Calculated properties

amorphous In-Ga-O with In:Ga = 1:2, O atom (bonded to 3 In and 1 Ga; 2.27 Å from the defect) at an O vacancy holding one H (charge -1; as H on metal; the missing O was bonded to 3 In and 1 Ga; nearest metals Ga at 1.8 Å, In at 2.2 Å, In at 2.4 Å, In at 2.7 Å and Ga at 2.8 Å); HSE06 on r²SCAN geometries (remark: such values missed their lab check; a learned potential made the glass; metals trap two of the electrons, and in HSE06 such forms are almost never as stable as charge +1; includes a lasting rearrangement of the glass); ¹⁷O quadrupole coupling C_Q (eQV_zz/h) 2.75 MHz
the reaction SiHCl3* → SiHCl2* + Cl* on Ni-terminated δ-Ni2Si(100) (axes b < a < c) precovered with 13.4 Si per nm², 1.05 nm² cell; optB88-vdW//rev-vdW-DF2 (remark: the same calculation in rev-vdW-DF2 missed its lab check on clean surfaces' barriers; it binds differently on the clean surface); change in apparent activation energy relative to the clean surface, both measured from the gas phase 1.20 eV
initially bare InP(110), after adsorbing 10.9 I per nm², removal of one surface atom as InI3(g), 1.47 nm² cell; RPBE//r²SCAN+rVV10 (remark: not checked against measurements; a rebuilt layer, which a real surface needn't reach; an upper bound); ΔE_removal at the most favorable site found, with any ligands drawn from the surface -1.27 eV
the reaction (CH3)2NNH2* → N(CH3)2* + NH2* on Rh(111) precovered with 3.0 PF3 per nm², 1.01 nm² cell; harmonic transition-state theory on optB88-vdW//rev-vdW-DF2 (remark: the same calculation in rev-vdW-DF2 missed its lab check on clean surfaces' barriers; the layer rearranges into a higher form than its reference, and a lower one may exist; may be too fast, as any rise to the separated fragments isn't counted); log10 k_fwd (s⁻¹) at 200 °C 7.9; log10 k_fwd (s⁻¹) at 300 °C 9.0; log10 k_fwd (s⁻¹) at 400 °C 9.8
bare Cu(111), surface Cu atom (bonded to 9 Cu, and to Sb of the adsorbate; level with the adsorbate-free surface's top heavy atom) beside reacted SbH3 (split into H2Sb (on Cu) and H (on Cu)), coverage 1.14 per nm²; r²SCAN+rVV10 (remark: other products may be lower); length of the shortest copper–copper bond 2.47 Å; Cu-Cu bond length (max) 2.61 Å; copper–antimony bond distance to the adsorbate 2.55 Å
gallium arsenide (GaAs), pair made of the As vacancy and a substitutional C impurity at the As site, net spin 1 μB at charge +1 and 0 μB at charge 0; HISS (remark: one charge is never the lowest (negative U); one vibration describes it poorly; from an extrapolated curve; such values missed their lab check); Huang–Rhys factor in charge state +1, starting from the geometry of charge state 0 85
Al(100) + 12.6 S/nm² (adsorbed on the bare surface), 1.27 nm² cell; r²SCAN+rVV10 (remark: a rebuilt layer, which a real surface needn't reach); Q_Bader (mean, before modification) of surface Al that ends up bonded to 2 added S 0.00 e; mean net atomic charge (Bader) after modification, surface Al with 2 added S neighbors 1.02 e; mean d(Al–Al) of intact back bonds, pre-modification, surface Al receiving 2 added S 2.846 Å; mean d(Al–Al) of intact back bonds, post-modification, surface Al with 2 added S 2.931 Å
Y solute at the (101̄1)[12̄10] symmetrical tilt grain boundary in hcp Ru, one solute atom per 0.66 nm²; DFT (r2SCAN) (remark: not checked against measurements); free-surface segregation energy, ΔE_seg^FS, relative to substitutional solute in bulk Ru, with the solute where cleavage leaves it (negative = segregation favored) -3.16 eV